| crystal | system | functional | remark | result |
|---|---|---|---|---|
| α-cristobalite SiO₂(101) slab bearing 4.9 single silanols (≡Si-OH) per square nanometer of surface | band of the O-H stretch of weakly hydrogen-bonded OH bonded to Si (the highest in wavenumber of 3 such; one mode per cell) at the reacting site after the step O-H* + HfCp2Cl2 → O-Hf(C5H5)2Cl* + HCl, lateral cell size 1.6 nm² | PBEsol | not checked against measurements; the product may have lower forms | infrared intensity (per cell, field normal to the surface) 100 km/mol |
| initially bare m-HfO₂(-111) in which O has been exchanged for S, 0.8 per nm² | recoil ejection of Hf from the surface, outward normal recoil of Hf (5 Hf-O, 1 Hf-S surface bonds, depth 1.13 Å below the top atom), cell area 1.31 nm², 0 K | r2SCAN+rVV10 on r2SCAN geometries | not checked against measurements | frozen-atom removal energy (to take neutral Hf far away with every atom frozen) 23.79 eV |
| Si(100)-(2×1) with every dimer capped by one NH₂ and one H, the NH₂ groups aligned on one side of the row | surface Si atom (bonded to 3 Si, and to Ru of the adsorbate; 3.2 Å below the adsorbate-free surface's top heavy atom) beside reacted RuO4 (split into ORu (on Si) and 3 × O (on Si)), surface concentration Γ = 0.85 nm⁻² | HSE06 ΔSCF on r2SCAN+rVV10 geometries | its lab check passed, but had no case like this; other products may be lower | core-level Si 2p3/2 binding energy (from the vacuum level of the adsorbate-free surface, calibrated to one measured line) 102.92 eV; core-level Si 2p3/2 binding-energy shift (relative to the substrate's own line) -0.44 eV |
| Al₂O₃ (amorphous, clean surface) | etch step COF2(g) → COF (on 1 Al and 1 O) + F (on 1 Al), with the surface's O-Al parted (COF2 breaking its C-F bond), periodic slab with a lateral area of 1.11 nm² | RPBE//r2SCAN+rVV10 | not checked against measurements; one patch of a glass that a learned potential made; the adsorbed state is a chemically bound adduct; the path starts from an adduct | adsorption energy before reaction (negative if bound) -0.80 eV |
| the gas-phase dissociative electron attachment e⁻ + SnCl2(OMe2) → SnCl(OMe2) + Cl⁻ | - | CCSD(T)//ωB97X-D3(BJ) | not checked against measurements | thermochemical threshold energy at 0 K 0.59 eV |